1. Si-for-W substitution at the (112)[1-10] symmetric tilt grain boundary in WSi2 with the C11b structure, most stable site, one antisite atom per 0.82 nm²: r2SCAN meta-GGA d_min(Si-Si) from the antisite atom 2.41 angstrom, shortest Si-W bond length at the antisite atom 2.45 angstrom, volume of the Voronoi cell centered on the antisite Si atom 15.6 Å^3